Si(111), with one H on each top Si atom, then modified (added HCl: 3.5 per nm²), recoil ejection of SiCl3 from the surface, kick along the outward normal to the group SiCl3 as a whole, which has 1 Si-Si bond to the surface and whose Si lies 1.10 Å below the highest atom, 1.15 nm² cell at 0 K
functional: PBEsol on r²SCAN geometries
remark: the same calculation in r2SCAN missed its lab check on differences between elements' cohesive energies
ΔE for removal of neutral SiCl3 to infinity (all atoms frozen): 2.90 eV